crystal  symmetry  functional  remark  ΔE_f [eV/atom]
ZrWC2  P-6m2  LAK  doubtful: it includes the strain energy of another functional's geometry  -0.06
Ag₂P₂S₃Te₃  Cm  MACE-MPA-0 (machine-learned potential)  -  -0.05
SnPbSi₂O₈  Imm2  MACE-MPA-0 (machine-learned potential)  -  -1.92
HfTiTe₄  Cmmm  r²SCAN  -  -0.76
Rb₃NiCrO₄  Cmcm  PBE+U  -  -1.49
BaSrF4  R-3m  PW91  -  -3.92
ZrTi2NbSi8  Pm  r²SCAN  -  -0.52
Si₇C  Cm  vdW-DF2  doubtful: it includes the strain energy of another functional's geometry  0.25
CeTi₂Sn₂Sb  P4mm  GGA-PBE  -  -0.26
PtRuGeSi  Pmc2₁  MACE-MPA-0 (machine-learned potential)  -  -0.51
Lu₂FeCoC₂  Pmmm  r²SCAN  doubtful: it includes the strain energy of another functional's geometry  -0.37
GeSb₂Se₂Te₂  R3̄m  MACE-MPA-0 (machine-learned potential)  doubtful: it includes the strain energy of another functional's geometry  -0.04